Simulation summary

1. ScPt2Si (#63), (110) surface, slab thickness = 10.3 Å: mBEEF density of states within about 0.2 eV of the Fermi level 0.362 states/eV per atom